At the DFT-HSE06 level, a C vacancy near the interface of SiO2 on the polar faces of 4H-SiC (0.6 Å into the 4H-SiC from interface 2, the C face, (000-1), of 4H-SiC against SiO2, at a site bonded to 4 Si) (remark: one site in one model; this method missed its lab check) shows an ε_vert(0 → -1) − E_VBM of 4H-SiC of 3.59 eV, an E_relax after vertical transition (0 → -1) of 0.64 eV, an ε_vert(-1 → 0) − E_VBM of 4H-SiC of 2.16 eV, an E_relax after vertical transition (-1 → 0) of 0.79 eV and a mass-weighted displacement ΔQ between charge states 0 and -1 of 2.7 amu^½ Å.